Computed values

an α-In2Se3-type monolayer of In2S3, at -2% biaxial strain, uniform polarization reversal at fixed lattice; r2SCAN+rVV10 (remark: not checked against measurements); switching barrier: 12.33 meV per 5-atom cell